crystal	symmetry	method	calculated least direct gap [eV]	calculated band gap with spin-orbit coupling [eV]
cesium sodium arsenide Cs2NaAs	P63/mmc	HSE06	0.99	0.91